SiPh(OMe)3 adsorbed on β-Si3N4(0001) with 6.0 NH2 and 6.0 NH per nm², associative (non-dissociative) adsorption at 0.67 nm⁻² by r2SCAN+rVV10 -> E_def(surface) 0.02 eV, adsorbate distortion energy 0.02 eV, adsorbate-surface interaction energy E_int at the adsorbed geometry -0.82 eV, ΔE_c,nl on adsorption (nonlocal dispersion term) -0.48 eV
gas-phase reaction MoOI2 → MoI2 + O by r2SCAN+rVV10//PBE0-D3(BJ) (remark: not checked against measurements) -> reaction enthalpy at 298 K 655.2 kJ/mol
cubic scandium oxide (Ia-3), scandium–oxygen divacancy (Va_Sc–Va_O), charge -1, on the Sc site with 6 O at 2.08 to 2.16 Å, atom: O with 3 Sc at 1.97 to 2.04 Å, 2.4 Å from the defect by HSE06 ΔSCF on r2SCAN geometries (remark: such values missed their lab check) -> ΔBE(O 1s) vs. defect-free bulk -1.13 eV
gaseous HfCl4⁻, doublet, anion of: hafnium tetrachloride by ωB97X-D3(BJ) -> Hf Hirshfeld charge 0.34 e, Hirshfeld (stockholder) charge of each Cl atom -0.34 e, Hirshfeld spin population ρ_spin(Hf) 0.85, Hirshfeld spin on each Cl 0.04
MoF6(ads) on surface-fluorinated α-phase Al2O3(0001) with 15.3 bridging F per 100 Å², associative (non-dissociative) adsorption at 0.73 nm⁻² by rev-vdW-DF2//r2SCAN+rVV10 (remark: not checked against measurements) -> energy of adsorption, negative when adsorption is favorable -0.18 eV
a free-standing (011) film of 5 cation layers cut from antipolar orthorhombic (Pbca) HfO2, indexed on a 10.0 × 5.2 × 5.0 Å cell, bare by r2SCAN+rVV10 (remark: not checked against measurements; it may have no barrier to the lower form; only metastable) -> cation interlayer distance d_1,2, counted from the surface and averaged over the two sides of the slab 1.720 Å, cation interlayer distance d_2,3, counted from the surface and averaged over the two sides of the slab 1.804 Å
the aqueous cleavage of the Si-O bond of Si(CH3)3-OSi(OH)3 (a cluster model of a silylated oxide or low-k film) by two HF, 3 further explicit waters, etchant at 1 mol/L, its parts already together, direct path with no adduct by ωB97M-V/C-PCM//B3LYP-D4 (remark: this method missed its lab check) -> free energy of the pre-reaction complex with respect to the isolated reactants at 25 °C 37.7 kJ/mol, relative Gibbs energy of the TS at 25 °C (Si-F formation, Si-O cleavage and 5 H transfers, separated reactants = 0) 107.1 kJ/mol, ΔG_PC relative to isolated reactants (T = 25 °C) 21.5 kJ/mol
first intermediate in the aqueous cleavage of the Si-N bond of Si(NH2)3-NHSiH3 (a cluster model of silicon nitride) by water, 3 further explicit waters, in pure water, associative path; at this point: adduct by B3LYP-D4/C-PCM -> length of the Si–N bond to the leaving group 1.746 Å, Si–O distance to the incoming group 1.755 Å, new bond–leaving group bond angle 95 degrees
initially bare Si0.5Ge0.5(100), with buckled dimers (p(2×2)), after adsorbing 8.2 Br per nm², 1.23 nm² cell by HSE06//r2SCAN+rVV10 (remark: a rebuilt layer, which a real surface needn't reach; one random arrangement of the alloy; r2SCAN+rVV10 missed its lab check on level shifts) -> E_HOMO of the slab's top half (vs. vacuum level) -6.02 eV, E_CBM − E_vac for the slab's top half -4.72 eV
the reaction SiF3I* → SiF3* + I* on Si-terminated hexagonal MoSi2(10-11) by harmonic transition-state theory on RPBE//rev-vdW-DF2 -> log10 γ at 300 °C, γ = reaction probability per gas-surface collision -10.9
HfCl3(NSi2H6)⁻(g) → HfCl2(NSi2H6)(g) + Cl⁻(g) by ωB97M-V//ωB97X-D3(BJ) (remark: not checked against measurements) -> dissociation energy at 0 K 2.72 eV
amorphous oxide with a metal composition of In:Ga:Zn = 2:1:1, O atom (bonded to 2 In and 1 Ga; 3.98 Å from the defect) at interstitial H (charge -1; as a hydroxyl; nearest metals Ga at 2.4 Å, Zn at 2.5 Å, In at 2.6 Å, Zn at 2.7 Å and Ga at 3.1 Å) by DFT-r2SCAN (remark: such values missed their lab check; a learned potential made the glass; metals trap two of the electrons, and in HSE06 such forms are almost never as stable as charge +1; includes a lasting rearrangement of the glass) -> ¹⁷O quadrupole coupling C_Q (eQV_zz/h) 4.60 MHz, asymmetry η_Q of the quadrupole coupling tensor 0.41
hydroxylated anatase TiO2(001) surface (4.7 terminal OH/nm²), C atom (in C11H24HfN3; bonded to 3 H and N; one of 6 alike) of reacted HfCp(NMe2)3 (turned into C11H24HfN3 (with H from the slab, on O)), adsorbed at a surface density of 0.78 × 10¹⁴ per cm² by HSE06 ΔSCF on r2SCAN+rVV10 geometries (remark: its lab check passed, but had no case like this; the real surface's full reconstruction is left out; other products may be lower) -> C 1s binding energy (referenced to the vacuum level of the adsorbate-free surface, calibrated to one measured line) 290.61 eV
a-HfO2/a-SiO2 stack (model 2), Si atom (bonded to 4 O at 1.59 to 1.61 Å; 6.1 Å into the amorphous SiO2 from the interface) in a stack by r2SCAN ΔSCF on HSE06 geometries (remark: atoms' shifts narrowly missed their lab check; one small model of the interface; the frozen core made Si's shifts 12% too large in test molecules) -> Si 2p core-level shift with respect to the mean binding energy in the a-SiO2 interior -0.04 eV
a-SiO2 (4.1 Si-CH3/nm²), etch step (*O)2Si(CH3)2 + H2O(g) → (*O)Si(CH3)2(OH) + *OH (H2O breaking the Si-O back bond), fourfold-coordinated Si, initially 1.64/1.65 Å from its O neighbors and 1.84/1.85 Å from its C neighbors, 1.64 Å bond dissociates, 1.45 nm² simulation cell by transition-state theory on HSE06-D3(BJ)//r2SCAN+rVV10 with a ωB97M-V cluster correction (remark: r2SCAN+rVV10 missed its lab check on barriers; a higher saddle may lie on the way; may include the release of crowding strain; one patch of a glass that a learned potential made; one site of one small amorphous model) -> log10(r/s⁻¹) for barrier crossing per vacant site from the gas at 1 Torr and 25 °C -18.0, log10(r/s⁻¹) for barrier crossing per vacant site from the gas at 1 Torr and 250 °C -9.3, log10(r/s⁻¹) for barrier crossing per vacant site from the gas at 1 Torr and 600 °C -4.6, log base 10 of the per-second reaction rate constant of the adsorbed species at 25 °C -14.3, log base 10 of the per-second reaction rate constant of the adsorbed species at 250 °C -3.3, log base 10 of the per-second reaction rate constant of the adsorbed species at 600 °C 2.6
free-standing monolayer 1H-MoS2 with a 21.8°, Mo-Mo-bonded 5-7 tilt boundary and one adsorbed Cs atom, at the transition state for crossing the sheet by r2SCAN+rVV10 -> structural deformation energy of the sheet 4.95 eV
amorphous InGaZnO4 quenched at 270 K/ps, O atom (bonded to 1 In, 1 Ga and 2 Zn; 3.43 Å from the defect) at an O vacancy holding one H (charge +1; as H on metal; the missing O was bonded to 1 In and 3 Zn; nearest metals Zn at 1.9 Å, Zn at 1.9 Å, Zn at 2.3 Å, In at 2.4 Å and Ga at 3.6 Å) by HSE06 on r2SCAN geometries (remark: such values missed their lab check; a learned potential made the glass) -> ¹⁷O quadrupole coupling C_Q (eQV_zz/h) -3.22 MHz
asymmetric 21.8° grain boundary (1 -5 3)/(1 -17 5) (Σ21) in fcc Ir by r2SCAN + Landauer transport (remark: this method missed its lab check) -> ASR (area-specific resistance) 0.487 fΩ m², mean reflection coefficient for electrons arriving from the (1 -5 3) grain 49.6 %, mean reflection coefficient for electrons arriving from the (1 -17 5) grain 49.9 %, Landauer conductance per unit area 1.022 ×10¹⁵ S/m²
gaseous ReMe3, name: trimethylrhenium by PBE0-D3(BJ)//ωB97X-D3(BJ) (remark: not checked against measurements) -> first adiabatic ionization energy 6.34 eV, EA_v 0.21 eV, EA_adiab 0.44 eV, E(neutral) − E(anion) at the anion's equilibrium geometry 0.93 eV
cyclic surface species [CH2CH2CH2CHCHCH] on the Al termination of RuAl(100) by rev-vdW-DF2 -> net Bader charge of the adsorbate -0.91 e, work function shift on adsorption at 1 adsorbate per 1.07 nm² -0.21 eV, highest harmonic vibrational frequency of the adsorbate 3042 cm⁻¹
bare Ru(0001), band of the C-H stretch of CH3 bonded to N (the 5th highest in wavenumber of 5 such; one mode per cell) at the reacting site after the step Hf(NMe2)4 → Hf(NMe2)3* + NMe2*, 1.0 nm² cell by r2SCAN+rVV10 (remark: the product may have lower forms) -> d_avg of the bonds involved in the stretching mode 1.112 Å, interatomic force constant along the bond axis, from the Cartesian Hessian 24.4 eV/Å²
gaseous TiCl(NH2)3, name: triamidochlorotitanium by B2GP-PLYP-D3(BJ)//ωB97X-D3(BJ) (remark: not checked against measurements) -> vertical ionization potential 9.62 eV, first adiabatic ionization energy 8.60 eV, EA_v -0.23 eV, EA_adiab 0.69 eV, E(neutral) − E(anion) at the anion's equilibrium geometry 1.25 eV
bare TiN(100), tetrakis(dimethylamido)molybdenum adsorbed on a full inhibitor layer of acetic acid (bound by AcOH → C2H3O2* + ½ H2; 5.6 per nm²), 1.78 nm² cell by optB88-vdW//r2SCAN+rVV10 (remark: not checked against measurements; its electronic state is in doubt) -> molecular adsorption energy (negative if bound) -0.73 eV
gaseous Co(acac)⁻, quartet, anion of: (acetylacetonato)cobalt by ωB97X-D3(BJ) -> Co Hirshfeld charge -0.45 e, total Hirshfeld charge of the acac fragment -0.55 e, Hirshfeld spin population ρ_spin(Co) 2.89, Hirshfeld spin population on the acetylacetonato ligand 0.11
O vacancy near the amorphous Al2O3/β-Ga2O3(-201) interface, 1.1 Å into the β-Ga2O3 from interface 1, total charge 0, reaction: the O vacancy + H2 → 2 H on its cations by DFT-r2SCAN (remark: one path at one site in one model; not checked against measurements) -> activation energy of the forward reaction 0.24 eV, reverse energy barrier 1.31 eV, reaction energy, ΔE -1.08 eV
gas-phase dissociative ionization e⁻ + BH3(NMe3) → BH2(NMe3)⁺ + H + 2 e⁻ by PBE0-D3(BJ)//ωB97X-D3(BJ) (remark: not checked against measurements) -> thermodynamic threshold energy at 0 K 9.41 eV
layered hexagonal GaN alloyed with Y (8.33% of the cation sublattice), flat layers imposed, cell and ions relaxed to zero stress, single Ga44Y4N48 SQS cell by HSE06 on r2SCAN+rVV10 geometries (remark: not checked against measurements) -> relative energy with respect to the wurtzite phase 417.6 meV per formula unit
MgAl2O4 spinel (Fd-3m), interstitial Cl by r2SCAN with HSE06 band edges (remark: a lower state may be missing; not converged with the cell's size; the host's gap may be too narrow; the carriers probably lie mostly on the host's atoms; the guest may have taken a host atom's site) -> ε(0/+1) − E_v 3.49 eV, E_c − ε(0/+1) 3.69 eV, ε(-1/0) − E_v 3.80 eV, E_c − ε(-1/0) 3.38 eV
bare AlN(10-10), gain peak (mostly the symmetric C-H stretch of CH3 bonded to N) in the infrared difference spectrum (after less before, reacting groups only, field normal to the surface, 20 cm-1 line width) of the step SiMe3(NMe2) → SiMe3* + NMe2*, 0.9 nm² surface cell by r2SCAN+rVV10 (remark: the product may have lower forms) -> ω_harm 2916 cm⁻¹
C_Si in δ-Ni2Si(100) (Ni termination, depth 3.5 Å), indexed with b < a < c by rev-vdW-DF2 -> vertical position of C above the clean surface's outermost atoms -3.28 Å, displacement Δr of C from its nominal lattice site 0.80 Å, minimum C–Ni interatomic distance 1.83 Å, net Bader charge of C -0.63 e, maximum relaxation distance of any host atom 0.43 Å
cleavage of the GeH(NH2)–NH2 bond in gas-phase GeH(NH2)2 by CCSD(T)//ωB97X-D3(BJ) (remark: not checked against measurements) -> dissociation energy at 0 K 1.82 eV
β-gallium oxide, vacancy-mediated sulfur diffusion on the oxygen sublattice, path: the lowest for long-range travel along one line, charge +2 by DFT-r2SCAN (remark: not checked against measurements) -> diffusion energy barrier 1.99 eV, migration volume (positive if pressure raises the barrier) -5.8 Å3, strain derivative of the migration barrier for biaxial strain in the (001) plane (tensile positive) 192 meV/%, change in migration barrier per unit tensile strain, uniaxial stress along [100] 179 meV/%